Relaxed structures from a DFT study of Ta on Si's site at the Si core of the Frank partial of vacancy type in SiC (P63mc)

They can include metastable forms and reference structures, such as a clean host or a free molecule. Learned potentials proposed many of the starting structures, and made any amorphous part.

The defect in the dipole's cell (C360Si359Ta, charge -1), relaxed in r2SCAN:
720
Lattice="15.9459 -19.0004 0.0069 16.0182 19.0004 0.1043 0 0 12.3107" pbc="T T T"
Si 21.269 -10.878 0.045
Si 19.474 -8.432 0.046
C 14.191 -6.489 0.046
C 21.255 -8.99 0.053
Si 24.799 -8.021 0.071
C 19.476 -6.547 0.064
C 24.799 -6.145 0.073
Si 15.977 -5.93 0.061
Si 21.23 -5.861 0.067
C 16.02 -4.06 0.091
C 21.235 -4.002 0.078
C 10.703 -3.71 0.063
Si 17.783 -3.438 0.092
Si 12.542 -3.337 0.094
C 17.852 -1.567 0.119
Si 16.117 -0.935 0.137
C 21.238 0.913 0.131
Si 19.52 1.545 0.134
C 8.988 2.868 0.116
C 14.288 3.412 0.148
C 19.489 3.416 0.121
Si 10.732 3.751 0.146
Si 21.261 3.952 0.108
Si 16.029 4.057 0.133
C 10.69 5.611 0.111
Si 7.122 5.752 0.065
C 21.284 5.825 0.098
C 16.01 5.931 0.111
Si 12.459 6.382 0.111
Si 17.774 6.566 0.102
C 7.132 7.661 0.065
C 12.469 8.261 0.093
C 17.771 8.46 0.086
Si 10.661 8.694 0.086
Si 15.995 9.078 0.087
C 10.663 10.577 0.07
C 12.681 -1.511 0.171
Si 10.973 -0.868 0.224
C 16.108 0.93 0.161
Si 14.378 1.552 0.187
C 11.035 0.92 0.282
Si 9.217 1.026 0.392
Si 6.357 0.229 1.225
C 7.996 -3.322 1.408
Si 4.46 -2.308 1.425
C 4.498 -0.358 1.353
Si 0.808 0.326 1.445
C 16.802 -16.749 1.484
C 18.629 -14.196 1.525
C 13.263 -14.015 1.515
Si 15.052 -13.475 1.523
Si 20.414 -13.514 1.55
C 15.054 -11.56 1.547
C 9.735 -11.107 1.526
Si 13.292 -10.822 1.541
C 7.946 -8.396 1.506
Si 11.514 -8.151 1.542
C 6.165 -5.681 1.481
Si 7.969 -5.23 1.466
C 2.634 -2.904 1.456
C 25.532 0.525 1.522
C 6.354 2.287 1.481
Si 2.676 2.881 1.478
C 20.408 -11.584 1.575
Si 18.613 -10.993 1.563
C 18.599 -9.094 1.58
C 13.268 -8.93 1.556
C 23.926 -8.736 1.604
Si 16.83 -8.455 1.576
Si 22.122 -8.291 1.595
C 16.839 -6.567 1.597
C 22.12 -6.419 1.606
C 11.516 -6.268 1.556
Si 18.605 -5.936 1.606
Si 13.335 -5.833 1.587
Si 23.865 -5.661 1.605
C 18.636 -4.065 1.627
C 13.39 -3.984 1.628
C 23.835 -3.813 1.608
Si 15.173 -3.418 1.635
Si 20.387 -3.404 1.626
Si 9.813 -3.013 1.605
Si 25.511 -2.875 1.6
C 29.125 -2.927 1.592
C 20.474 -1.544 1.648
Ta 23.972 -0.817 1.61
C 30.927 -0.301 1.571
Si 27.334 0.58 1.566
C 27.444 2.569 1.598
Si 29.236 3.057 1.599
Si 8.039 3.312 1.63
C 22.118 3.301 1.646
Si 23.896 3.764 1.604
C 8.033 5.224 1.616
C 23.943 5.621 1.613
C 18.644 5.925 1.642
Si 25.762 5.99 1.618
Si 9.779 6.105 1.642
Si 15.127 6.539 1.647
Si 20.424 6.488 1.633
C 9.799 7.99 1.627
Si 7.985 8.385 1.606
C 15.124 8.426 1.629
C 20.422 8.376 1.62
Si 23.997 8.71 1.617
Si 13.33 8.949 1.629
Si 18.661 9.069 1.622
C 13.32 10.849 1.612
C 18.645 10.97 1.608
Si 11.512 11.316 1.607
Si 22.204 11.406 1.605
Si 16.862 11.631 1.608
C 11.499 13.233 1.599
C 16.846 13.554 1.593
Si 13.223 14.099 1.595
Si 18.642 14.17 1.584
Si 14.986 16.76 1.576
C 15.262 -1.555 1.675
Si 13.539 -0.915 1.707
Si 18.714 -0.938 1.659
C 13.556 0.927 1.736
C 18.688 0.925 1.686
Si 22.191 1.429 1.675
Si 16.953 1.56 1.693
C 11.675 3.325 1.696
C 16.893 3.438 1.672
Si 13.407 3.994 1.683
Si 18.645 4.047 1.66
C 13.371 5.846 1.654
C 9.943 -1.179 1.792
Si 11.82 1.509 1.794
C 8.759 -0.07 2.041
C 7.281 -0.563 2.611
Si 7.18 -2.514 2.902
Si 3.574 0.305 2.928
C 14.075 -16.682 3.032
Si 15.895 -16.092 3.031
Si 8.847 -7.858 3.045
C 8.831 -5.956 3.022
Si 5.314 -4.953 3.013
C 5.347 -3.007 2.974
C 1.734 -0.324 2.973
C 3.597 2.239 3.008
Si 5.411 2.91 3.03
C 15.93 -14.166 3.058
Si 17.725 -13.552 3.069
Si 12.396 -13.295 3.058
C 17.725 -11.633 3.096
C 12.391 -11.382 3.077
Si 15.95 -10.965 3.091
Si 21.269 -10.878 3.121
Si 10.64 -10.576 3.068
C 15.938 -9.071 3.109
C 21.255 -8.99 3.128
C 10.601 -8.683 3.075
Si 14.178 -8.366 3.102
Si 19.473 -8.432 3.124
Si 24.799 -8.021 3.14
C 14.191 -6.489 3.124
C 19.475 -6.547 3.143
C 24.799 -6.145 3.138
Si 15.977 -5.93 3.139
Si 21.229 -5.863 3.149
Si 10.658 -5.575 3.095
Si 26.522 -5.236 3.141
C 10.703 -3.71 3.14
C 26.498 -3.304 3.142
Si 28.181 -2.314 3.13
C 28.143 -0.256 3.117
Si 30.005 0.361 3.12
Si 24.656 1.226 3.052
C 24.722 3.07 3.134
Si 26.577 3.324 3.136
C 5.391 4.875 3.081
Si 7.122 5.752 3.143
C 7.132 7.661 3.142
C 10.663 10.577 3.146
C 21.307 10.837 3.146
C 15.977 10.981 3.149
Si 14.178 11.558 3.148
Si 19.542 11.58 3.144
C 14.153 13.498 3.136
C 19.531 13.502 3.126
Si 15.934 14.189 3.13
C 15.914 16.117 3.116
Si 17.736 16.75 3.099
C 16.02 -4.06 3.169
C 21.234 -4.004 3.167
Si 17.784 -3.438 3.171
Si 12.542 -3.337 3.171
Si 22.966 -3.314 3.176
C 17.854 -1.566 3.198
C 12.68 -1.512 3.247
Si 16.118 -0.935 3.213
Si 21.287 -0.915 3.238
C 16.112 0.93 3.233
Si 19.545 1.544 3.228
C 8.987 2.868 3.193
C 14.289 3.412 3.224
C 19.496 3.414 3.199
Si 10.731 3.751 3.223
Si 21.267 3.948 3.186
Si 16.031 4.056 3.208
C 26.616 5.247 3.157
C 10.69 5.611 3.188
C 21.287 5.822 3.168
C 16.011 5.931 3.187
Si 23.084 6.308 3.152
Si 12.458 6.382 3.188
Si 17.775 6.565 3.178
C 23.081 8.189 3.154
C 12.469 8.261 3.171
C 17.771 8.459 3.163
Si 10.661 8.694 3.163
Si 21.326 8.942 3.155
Si 15.995 9.078 3.164
C 23.034 -1.469 3.321
Si 10.972 -0.868 3.301
C 21.288 0.913 3.256
Si 14.38 1.551 3.261
C 11.034 0.92 3.358
Si 9.216 1.026 3.469
Si 6.357 0.228 4.303
C 4.499 -0.358 4.431
Si 7.969 -5.23 4.543
C 7.996 -3.323 4.486
C 2.634 -2.904 4.534
Si 4.46 -2.309 4.503
Si 0.807 0.324 4.527
C 16.801 -16.751 4.564
C 18.629 -14.198 4.604
C 13.247 -14.036 4.593
Si 15.042 -13.486 4.6
Si 20.414 -13.515 4.628
C 15.049 -11.568 4.624
C 9.735 -11.106 4.604
Si 18.613 -10.994 4.642
Si 13.29 -10.824 4.62
C 13.267 -8.931 4.635
C 7.946 -8.396 4.584
Si 11.513 -8.152 4.62
C 11.516 -6.269 4.634
C 6.165 -5.681 4.558
C 25.341 0.426 4.619
Si 27.242 0.519 4.647
C 6.354 2.287 4.559
Si 2.676 2.879 4.557
C 20.408 -11.584 4.652
C 18.6 -9.095 4.658
C 23.928 -8.738 4.679
Si 16.83 -8.456 4.654
Si 22.12 -8.3 4.673
C 16.839 -6.568 4.676
C 22.117 -6.435 4.684
Si 18.604 -5.937 4.685
Si 13.334 -5.834 4.665
Si 23.867 -5.708 4.687
C 18.631 -4.068 4.708
C 13.389 -3.984 4.706
C 23.846 -3.896 4.694
Si 15.172 -3.418 4.713
Si 20.378 -3.405 4.712
Si 9.813 -3.013 4.682
Si 25.491 -2.963 4.685
C 29.123 -2.93 4.671
Si 24.21 -1.091 4.719
Si 18.694 -0.936 4.749
C 30.925 -0.304 4.656
C 27.39 2.518 4.675
Si 29.206 3.027 4.677
Si 8.039 3.312 4.707
C 22.103 3.339 4.737
C 16.892 3.439 4.747
Si 23.89 3.776 4.684
Si 18.644 4.048 4.736
C 8.033 5.223 4.694
C 23.943 5.63 4.686
C 13.371 5.845 4.73
C 18.644 5.925 4.718
Si 25.762 5.993 4.696
Si 9.78 6.104 4.719
Si 15.127 6.538 4.723
Si 20.424 6.489 4.706
C 9.801 7.988 4.704
Si 7.986 8.383 4.682
C 15.125 8.425 4.706
C 20.422 8.377 4.695
Si 23.997 8.711 4.694
Si 13.331 8.948 4.706
Si 18.661 9.069 4.698
C 13.321 10.848 4.689
C 18.645 10.97 4.685
Si 11.512 11.312 4.683
Si 22.204 11.406 4.683
Si 16.862 11.631 4.685
C 11.497 13.228 4.674
C 16.846 13.553 4.671
Si 13.222 14.096 4.673
Si 18.642 14.17 4.662
Si 14.985 16.757 4.656
C 15.261 -1.554 4.751
C 20.432 -1.549 4.757
Si 13.538 -0.915 4.782
C 13.555 0.927 4.81
C 18.679 0.927 4.761
Si 16.947 1.562 4.767
C 11.675 3.325 4.773
Si 13.407 3.993 4.759
C 9.943 -1.179 4.869
Si 11.819 1.509 4.87
Si 22.181 1.485 4.856
C 8.758 -0.07 5.119
C 7.281 -0.563 5.689
Si 7.18 -2.515 5.98
Si 3.574 0.304 6.006
C 14.057 -16.692 6.109
Si 15.885 -16.098 6.108
C 15.924 -14.172 6.135
Si 17.721 -13.555 6.146
Si 12.389 -13.302 6.136
Si 10.64 -10.577 6.146
Si 8.847 -7.858 6.123
C 8.83 -5.957 6.1
Si 5.314 -4.954 6.09
C 5.348 -3.008 6.051
C 1.734 -0.326 6.051
Si 24.48 1.256 6.08
C 3.597 2.238 6.086
Si 5.41 2.909 6.108
C 17.723 -11.636 6.174
C 12.389 -11.387 6.155
Si 15.947 -10.969 6.169
Si 21.269 -10.881 6.2
C 15.936 -9.074 6.187
C 21.254 -8.994 6.207
C 10.601 -8.683 6.153
Si 14.178 -8.368 6.18
Si 19.475 -8.433 6.202
Si 24.803 -8.035 6.223
C 14.191 -6.49 6.202
C 19.478 -6.546 6.22
C 24.804 -6.169 6.223
Si 15.976 -5.93 6.217
Si 21.235 -5.863 6.225
Si 10.657 -5.576 6.173
Si 26.523 -5.254 6.223
C 16.017 -4.061 6.247
C 21.246 -4 6.24
C 10.702 -3.71 6.218
Si 17.779 -3.438 6.25
Si 12.541 -3.337 6.249
Si 22.987 -3.313 6.232
C 26.495 -3.327 6.222
Si 28.168 -2.327 6.209
C 28.094 -0.273 6.194
Si 29.979 0.354 6.196
C 24.709 3.084 6.213
Si 26.553 3.313 6.221
C 5.39 4.874 6.159
C 26.61 5.24 6.233
Si 7.123 5.752 6.221
C 21.28 5.838 6.249
Si 23.081 6.311 6.231
C 7.132 7.659 6.219
C 23.081 8.191 6.232
C 12.471 8.258 6.248
C 17.771 8.46 6.24
Si 10.664 8.689 6.241
Si 21.326 8.943 6.233
Si 15.995 9.078 6.242
C 10.668 10.569 6.224
C 21.306 10.837 6.223
C 15.978 10.981 6.227
Si 14.178 11.556 6.225
Si 19.542 11.579 6.221
C 14.152 13.496 6.213
C 19.531 13.501 6.204
Si 15.933 14.187 6.208
C 15.913 16.116 6.194
Si 17.735 16.749 6.177
C 17.839 -1.567 6.28
C 12.679 -1.511 6.324
C 23.137 -1.422 6.251
Si 16.109 -0.934 6.292
Si 21.333 -0.913 6.281
C 16.104 0.931 6.307
C 21.234 0.912 6.346
Si 19.515 1.545 6.31
Si 14.375 1.552 6.337
C 8.987 2.868 6.271
C 14.287 3.413 6.301
C 19.487 3.417 6.278
Si 10.731 3.751 6.301
Si 21.252 3.971 6.272
Si 16.029 4.057 6.285
C 10.69 5.61 6.265
C 16.01 5.931 6.264
Si 12.46 6.38 6.266
Si 17.775 6.566 6.255
Si 10.971 -0.868 6.378
C 11.034 0.92 6.435
Si 9.216 1.026 6.546
Si 6.358 0.228 7.381
C 4.5 -0.359 7.508
C 16.795 -16.753 7.64
C 6.165 -5.682 7.636
Si 7.969 -5.231 7.621
C 7.996 -3.323 7.564
C 2.634 -2.905 7.611
Si 4.461 -2.309 7.581
Si 0.801 0.322 7.601
C 6.354 2.287 7.637
Si 2.673 2.878 7.633
C 18.626 -14.199 7.681
C 13.242 -14.04 7.671
Si 15.038 -13.49 7.678
Si 20.413 -13.516 7.705
C 15.047 -11.571 7.702
C 20.407 -11.586 7.73
C 9.735 -11.108 7.682
Si 18.612 -10.995 7.719
Si 13.289 -10.826 7.698
C 18.6 -9.096 7.735
C 13.266 -8.933 7.712
Si 16.83 -8.457 7.731
C 7.946 -8.397 7.662
Si 11.513 -8.152 7.697
C 11.515 -6.269 7.712
Si 13.333 -5.834 7.743
C 29.118 -2.933 7.748
Si 24.209 -1.087 7.749
C 30.912 -0.307 7.728
C 25.253 0.464 7.675
Si 27.184 0.523 7.72
C 16.846 13.553 7.748
Si 18.642 14.169 7.739
Si 14.98 16.755 7.732
C 23.928 -8.744 7.759
Si 22.121 -8.303 7.751
C 16.839 -6.568 7.753
C 22.118 -6.437 7.762
Si 18.605 -5.937 7.761
Si 23.868 -5.709 7.762
C 18.634 -4.066 7.782
C 13.387 -3.985 7.784
C 23.843 -3.894 7.765
Si 15.169 -3.418 7.79
Si 20.385 -3.405 7.782
Si 9.813 -3.013 7.76
Si 25.49 -2.961 7.762
C 15.253 -1.554 7.829
C 20.46 -1.551 7.803
Si 18.705 -0.937 7.813
C 18.652 0.925 7.836
Si 16.932 1.561 7.843
C 27.376 2.514 7.753
Si 29.194 3.021 7.756
Si 8.039 3.312 7.785
C 22.088 3.35 7.811
C 16.886 3.44 7.825
Si 23.879 3.773 7.765
Si 13.406 3.993 7.837
Si 18.638 4.051 7.815
C 8.033 5.223 7.772
C 23.938 5.63 7.766
C 13.372 5.845 7.808
C 18.641 5.928 7.796
Si 25.758 5.989 7.775
Si 9.781 6.103 7.797
Si 15.128 6.538 7.801
Si 20.421 6.496 7.787
C 9.802 7.987 7.782
Si 7.986 8.379 7.761
C 15.126 8.424 7.784
C 20.421 8.382 7.775
Si 23.997 8.71 7.773
Si 13.333 8.946 7.784
Si 18.66 9.07 7.776
C 13.322 10.845 7.767
C 18.645 10.971 7.763
Si 11.513 11.307 7.763
Si 22.204 11.405 7.761
Si 16.862 11.631 7.763
C 11.499 13.221 7.755
Si 13.221 14.093 7.751
C 9.944 -1.179 7.947
Si 13.533 -0.914 7.861
C 13.553 0.928 7.888
Si 11.818 1.51 7.948
Si 22.142 1.489 7.913
C 11.674 3.325 7.851
C 8.759 -0.069 8.197
C 7.282 -0.563 8.767
C 5.348 -3.008 9.129
Si 7.18 -2.515 9.058
C 1.733 -0.326 9.125
Si 3.574 0.304 9.082
C 14.054 -16.693 9.185
Si 15.883 -16.099 9.185
C 15.923 -14.172 9.212
Si 17.72 -13.555 9.223
Si 12.386 -13.304 9.214
C 12.388 -11.388 9.233
Si 15.946 -10.97 9.246
Si 10.639 -10.578 9.223
C 10.601 -8.684 9.23
Si 8.847 -7.858 9.201
C 8.83 -5.957 9.178
Si 5.314 -4.954 9.168
Si 24.419 1.257 9.216
C 3.597 2.238 9.162
Si 5.41 2.909 9.185
C 5.39 4.874 9.237
C 17.723 -11.636 9.251
Si 21.269 -10.881 9.278
C 15.936 -9.074 9.263
C 21.254 -8.994 9.285
Si 14.177 -8.368 9.257
Si 19.475 -8.432 9.279
Si 24.802 -8.035 9.3
C 14.19 -6.49 9.279
C 19.478 -6.546 9.297
C 24.804 -6.168 9.3
Si 15.976 -5.93 9.294
Si 21.234 -5.863 9.302
Si 10.657 -5.576 9.25
Si 26.522 -5.253 9.301
C 16.017 -4.061 9.323
C 21.245 -4 9.315
C 10.703 -3.71 9.296
Si 17.779 -3.438 9.324
Si 12.541 -3.337 9.327
Si 22.985 -3.31 9.298
C 26.492 -3.327 9.299
Si 28.163 -2.326 9.285
C 17.838 -1.568 9.344
C 23.131 -1.419 9.268
Si 21.325 -0.911 9.335
C 28.079 -0.273 9.263
Si 29.972 0.354 9.267
C 8.988 2.868 9.349
C 24.704 3.085 9.294
Si 26.544 3.307 9.299
Si 21.247 3.974 9.346
C 26.609 5.238 9.311
C 10.69 5.61 9.344
Si 7.123 5.752 9.299
C 21.278 5.84 9.328
C 16.01 5.931 9.343
Si 23.081 6.309 9.312
Si 12.46 6.38 9.344
Si 17.774 6.567 9.335
C 7.132 7.659 9.298
C 23.081 8.19 9.311
C 12.472 8.258 9.326
C 17.771 8.46 9.319
Si 10.664 8.689 9.319
Si 21.326 8.942 9.313
Si 15.995 9.078 9.32
C 10.667 10.569 9.303
C 21.306 10.837 9.302
C 15.977 10.981 9.305
Si 14.178 11.556 9.304
Si 19.542 11.579 9.299
C 14.152 13.496 9.291
C 19.531 13.501 9.282
Si 15.933 14.187 9.285
C 15.913 16.115 9.27
Si 17.735 16.749 9.253
C 12.679 -1.511 9.404
Si 16.108 -0.934 9.365
C 16.099 0.931 9.388
C 21.191 0.909 9.394
Si 19.491 1.545 9.377
Si 14.372 1.552 9.417
C 14.286 3.413 9.38
C 19.481 3.419 9.354
Si 10.732 3.751 9.379
Si 16.027 4.057 9.364
Si 10.972 -0.868 9.457
C 11.035 0.92 9.514
Si 9.217 1.026 9.624
Si 6.357 0.228 10.458
C 7.996 -3.322 10.641
C 4.499 -0.359 10.586
C 16.8 -16.751 10.715
C 13.244 -14.038 10.749
C 7.946 -8.397 10.74
C 6.165 -5.681 10.714
Si 7.969 -5.23 10.699
C 2.634 -2.905 10.688
Si 4.46 -2.309 10.658
Si 0.805 0.324 10.674
C 25.3 0.445 10.747
C 6.354 2.287 10.714
Si 2.675 2.879 10.709
C 18.628 -14.198 10.757
Si 15.04 -13.488 10.756
Si 20.414 -13.515 10.783
C 15.048 -11.569 10.78
C 20.407 -11.584 10.808
C 9.734 -11.108 10.759
Si 18.613 -10.994 10.796
Si 13.29 -10.824 10.774
C 18.6 -9.095 10.812
C 13.267 -8.932 10.789
C 23.928 -8.738 10.839
Si 16.83 -8.456 10.808
Si 22.12 -8.3 10.828
Si 11.513 -8.152 10.775
C 16.838 -6.569 10.83
C 22.117 -6.434 10.839
C 11.516 -6.269 10.789
Si 18.603 -5.938 10.838
Si 13.334 -5.834 10.82
Si 23.867 -5.704 10.836
C 23.844 -3.892 10.834
Si 9.813 -3.013 10.838
Si 25.485 -2.952 10.837
C 29.122 -2.929 10.823
Si 24.198 -1.075 10.779
C 30.921 -0.304 10.797
Si 27.21 0.52 10.804
C 27.383 2.515 10.832
Si 29.2 3.024 10.834
Si 23.881 3.766 10.842
C 8.033 5.223 10.85
C 23.94 5.625 10.848
Si 7.986 8.383 10.84
C 13.321 10.847 10.845
C 18.645 10.97 10.841
Si 11.512 11.312 10.841
Si 22.204 11.406 10.839
Si 16.862 11.631 10.841
C 11.497 13.227 10.835
C 16.846 13.553 10.826
Si 13.222 14.096 10.829
Si 18.642 14.17 10.817
Si 14.983 16.757 10.807
C 18.629 -4.069 10.858
C 13.389 -3.984 10.861
Si 15.172 -3.418 10.868
Si 20.376 -3.407 10.852
C 15.262 -1.554 10.908
C 20.426 -1.553 10.851
Si 13.538 -0.914 10.94
Si 18.688 -0.935 10.879
C 18.652 0.926 10.916
Si 22.166 1.474 10.892
Si 16.932 1.562 10.925
Si 8.039 3.312 10.863
C 11.675 3.325 10.929
C 22.092 3.343 10.876
C 16.886 3.44 10.905
Si 13.407 3.993 10.916
Si 18.639 4.05 10.893
C 13.372 5.845 10.887
C 18.642 5.927 10.876
Si 25.759 5.989 10.852
Si 9.78 6.104 10.875
Si 15.127 6.538 10.88
Si 20.422 6.491 10.869
C 9.801 7.988 10.86
C 15.125 8.425 10.863
C 20.422 8.379 10.855
Si 23.997 8.709 10.851
Si 13.332 8.948 10.862
Si 18.66 9.069 10.855
C 9.943 -1.179 11.026
C 13.555 0.928 10.97
Si 11.82 1.509 11.028
C 8.759 -0.069 11.275
C 7.281 -0.563 11.844
Si 7.18 -2.514 12.136
Si 5.314 -4.953 12.246
C 5.347 -3.007 12.207
C 23.037 -1.455 12.208
C 1.733 -0.324 12.202
Si 3.574 0.305 12.159
C 3.597 2.239 12.239
C 14.073 -16.683 12.26
Si 15.893 -16.093 12.26
C 15.929 -14.167 12.29
Si 17.724 -13.552 12.3
Si 12.392 -13.297 12.291
C 17.725 -11.633 12.328
C 12.39 -11.383 12.31
Si 15.949 -10.965 12.322
Si 10.64 -10.577 12.3
C 15.937 -9.071 12.34
C 10.601 -8.683 12.308
Si 14.178 -8.367 12.334
Si 8.847 -7.858 12.278
C 8.831 -5.956 12.255
Si 10.658 -5.575 12.328
C 28.138 -0.259 12.336
Si 30.001 0.359 12.339
Si 24.556 1.224 12.299
Si 5.411 2.91 12.262
C 5.391 4.875 12.314
C 15.914 16.117 12.347
Si 17.735 16.75 12.33
Si 26.523 -5.235 12.38
Si 22.967 -3.307 12.354
C 26.499 -3.306 12.372
Si 28.179 -2.313 12.362
Si 21.28 -0.909 12.37
C 24.717 3.07 12.376
Si 26.566 3.316 12.379
C 26.613 5.243 12.387
Si 23.082 6.306 12.389
C 23.081 8.188 12.389
Si 21.326 8.942 12.391
C 21.307 10.837 12.379
C 15.977 10.982 12.383
Si 14.178 11.558 12.381
Si 19.542 11.579 12.377
C 14.153 13.498 12.369
C 19.531 13.502 12.359
Si 15.934 14.189 12.363
